Computed values

When BaPd2Zn2 (112) (I4/mmm) (sites: 1) is calculated with RPA, on RPBE's structures, the E_ads(H) from the RPA is -0.36 eV.

When the (001) surface of Li2Pd2Zn (I4/mmm) (sites: 2) is calculated with RPA, on RPBE's structures, the E_ads(H) from the RPA is -0.37 eV, the E_ads^RPA(CO) is -0.15 eV and the E_ads(H) − E_ads(CO) (RPA) is -0.23 eV.

When NiPtSn (11-20) (P63/mmc) (sites: 1) is calculated with RPA, on RPBE's structures, the E_ads(H) from the RPA is -0.33 eV.

We ran RPA, on RPBE's structures on a (10-10)-oriented surface of niggliite (PtSn) (sites: 1) and found that its E_ads(H) from the RPA is -0.10 eV, its E_ads^RPA(CO) is 0.01 eV and its E_ads(H) − E_ads(CO) (RPA) is -0.11 eV.

When the (0001) surface of Pt2Nb4N3 (R-3m) (sites: 1) is calculated with RPA, on RPBE's structures, the E_ads(H) from the RPA is -0.11 eV, the E_ads^RPA(OH) is 0.34 eV and the E_ads(H) − E_ads(OH) (RPA) is -0.45 eV.

When the (001) surface of NbVO5 (P4/n) (sites: 1) is calculated with the study of adsorption in the RPA (on RPBE's orbitals and r2SCAN+rVV10's structures), the E_ads(H) from the RPA is 0.08 eV.

We ran RPA, on RPBE's structures on Ni2SnTe3 (001) (P21) (sites: 1) and found that its E_ads(H) from the RPA is 0.07 eV, its E_ads^RPA(CO) is -0.62 eV and its E_ads(H) − E_ads(CO) (RPA) is 0.68 eV.

When WZnAl2 (112) (I4/mmm) (sites: 1) is calculated with RPA, on RPBE's structures, the E_ads(H) from the RPA is -0.61 eV.

When ordered PtGe0.5Si0.5 (011) (P21/m) (sites: 2) is calculated with RPA, on RPBE's structures, the E_ads(H) from the RPA is -0.73 eV, the E_ads^RPA(CO) is -0.19 eV and the E_ads(H) − E_ads(CO) (RPA) is -0.54 eV.

When antiperovskite Ni3InN (100) (sites: 1) is calculated with RPA, on RPBE's structures, the E_ads(H) from the RPA is -0.06 eV.

When LaPd5Sb (0001) (R-3) is calculated with RPA, on RPBE's structures, the E_ads(H) from the RPA is -0.60 eV, the E_ads^RPA(CO) is -1.19 eV and the E_ads(H) − E_ads(CO) (RPA) is 0.59 eV.

We ran RPA, on RPBE's structures on L10 PtZn (101) (sites: 1) and found that its E_ads(H) from the RPA is -0.42 eV.

When Ni2Si3 (0001) (P63/mmc) (sites: 2) is calculated with RPA, on RPBE's structures, the E_ads(H) from the RPA is -0.22 eV, the E_ads^RPA(CO) is -0.07 eV and the E_ads(H) − E_ads(CO) (RPA) is -0.15 eV.

When B2 PdCu (110) (Pm-3m) (sites: 1) is calculated with RPA, on RPBE's structures, the E_ads(H) from the RPA is -0.53 eV.

When the (001) surface of Ti2Pd9Sb (P4/mmm) is calculated with RPA, on RPBE's structures, the E_ads(H) from the RPA is -0.48 eV, the E_ads^RPA(CO) is -0.83 eV and the E_ads(H) − E_ads(CO) (RPA) is 0.35 eV.

We ran RPA, on RPBE's structures on HfGeSi (010) (Cmcm) (sites: 1) and found that its E_ads(H) from the RPA is 0.04 eV.